According to rev-vdW-DF2, ScCp adsorbed on Al/Sc-terminated Al3Sc(111) precovered with 6.9 Sc per nm² (1.16 nm² surface supercell) has a closest Sc(ads)–Al(surf) contact of 2.78 Å, a shortest Sc_ads–Sc_surf distance of 3.29 Å, a closest C(ads)–Sc(surf) contact of 2.75 Å, a longest Sc-C bond length in the adsorbate of 2.50 Å and a maximum C–C bond distance in the adsorbate of 1.43 Å.